Computed values

## HgZn2S2Te in Imm2, (100) surface, 4.0 Å film
r²SCAN results
surface energy γ: 0.24 J/m2